DFT results

Task: estimate the r2SCAN+rVV10 result for a free-standing (010)-oriented film of polar orthorhombic HfO2 (Pmn21, 4 cation layers thick) (indexed on a 3.4 × 5.1 × 3.8 Å cell, bare) (remark: not checked against measurements; the k-mesh can miss a band edge).
Answer: ionisation energy (mean of both faces) 8.23 eV, electron affinity (mean of both faces) 3.45 eV and calculated band gap (counting any surface states) 4.78 eV

Q: What does rev-vdW-DF2 give for MoOCl4 adsorbed on Mo(110) precovered with 14.3 Zn per nm² (1.12 nm² cell) (remark: this method missed its lab check on clean surfaces)?
A: The adsorption energy (negative if bound) is -2.48 eV.

Task: estimate the r2SCAN+rVV10 result for initially bare MgO(100), after adsorbing 8.5 HBr per nm² (1.41 nm² cell) (remark: a rebuilt layer, which a real surface needn't reach).
Answer: shift of the vacuum level from the unmodified surface (against the potential deep in the slab) 2.38 eV

Task: estimate the r2SCAN+rVV10 result for one Xe atom in amorphous Si36O75H6 cell representing SiO2 with one OH per six silicon atoms (at one cell's bottleneck, in a ring of 10 Si and 10 O atoms, centred 2.01 Å from the nearest atom of the undisturbed glass, closest contact Xe to O 2.88 Å) (remark: not checked against measurements; the glass is a bond-switching model).
Answer: barrier to permeation (highest point of the easiest path through the glass, relative to the free gas) 1.79 eV, barrier to diffusion (highest point of the easiest path through the glass, relative to the lowest site) 2.21 eV and zero-point correction to the barrier to permeation 0.01 eV